DFT results

According to PBEsol on r2SCAN geometries, Mn migration by the vacancy mechanism in NbC [Fm-3m] (on Nb's site, paired with a vacancy of Nb) has a m_Mn, lowest-energy state of 2.27 μ_B.

At the PBEsol on r2SCAN geometries level, Mn hopping between interstitial positions in Ti3SiC2 [P6_3/mmc, hexagonal] shows a m_Mn, lowest-energy state of 0 μ_B.

At the r2SCAN level, the Mn-Mn pair (Mn on Rh's site) in Rh [Fm-3m, cubic] (108-site supercell, 3.78 Å apart, on lattice sites 3.81 Å apart, sharing 4 host neighbours, parallel moments) (remark: this functional magnetizes the host in some of these cells, perhaps spuriously) shows a Mn magnetic moment of 3.71 μ_B.